Simulation summary

solid Fe(C11H11ClSi) (C11H11ClSi has SMILES C[Si](Cl)(c1ccc[cH-]1)c1ccc[cH-]1), molecular crystal, space group Cc, 2 formula units per primitive cell
functional: PBE0-D4//rev-vdW-DF2
remark: the same calculation in rev-vdW-DF2 missed its lab check on differences between like compounds; melting and decomposition are ignored; this method overstates metal-organics' vapor pressures, on average over tenfold
log10 of the vapor pressure in Pa at 25 °C: -0.1
log10 of the vapor pressure in Pa at 50 °C: 1.1
log10 of the vapor pressure in Pa at 100 °C: 3.0
log10 of the vapor pressure in Pa at 150 °C: 4.4
T$_{subl}$ at p$_{sat}$ = 1 Torr: 349 K

solid Ag(C10H10F7O2)(PEt3) (C10H10F7O2 has SMILES CC(C)(C)C(=O)C=C([O-])C(F)(F)C(F)(F)C(F)(F)F), molecular crystal, space group Pbcn, 8 formula units per primitive cell
functional: rev-vdW-DF2
remark: this method missed its lab check on differences between like compounds; melting and decomposition are ignored; this method overstates metal-organics' vapor pressures, on average over tenfold; a very soft mode may overstate the entropy and pressure; this functional's sublimation energies depend on the pseudopotentials
log10 of the vapor pressure in Pa at 100 °C: 0.0

solid C8H24B2N2 (SMILES CC(C)(C)[NH+]1[BH2-][NH+](C(C)(C)C)[BH2-]1), molecular crystal, space group Pbca, 4 formula units per primitive cell
functional: rev-vdW-DF2
remark: this method missed its lab check on differences between like compounds; melting and decomposition are ignored; this functional's sublimation energies depend on the pseudopotentials
log10 of the vapor pressure in Pa at 25 °C: -1.1
log10 of the vapor pressure in Pa at 50 °C: 0.2
log10 of the vapor pressure in Pa at 100 °C: 2.2
log10 of the vapor pressure in Pa at 150 °C: 3.7
T$_{subl}$ at p$_{sat}$ = 1 Torr: 371 K

solid Dy(C5H5)2Cl, chain structure, space group P212121, 4 formula units per primitive cell
functional: rev-vdW-DF2
remark: this method missed its lab check on differences between like compounds; melting and decomposition are ignored; this method overstates metal-organics' vapor pressures, on average over tenfold; a very soft mode may overstate the entropy and pressure; this functional's sublimation energies depend on the pseudopotentials
log10 of the vapor pressure in Pa at 25 °C: -7.8
log10 of the vapor pressure in Pa at 175 °C: 0.7
log10 of the vapor pressure in Pa at 225 °C: 2.3
log10 of the vapor pressure in Pa at 275 °C: 3.7
T$_{subl}$ at p$_{sat}$ = 1 Torr: 491 K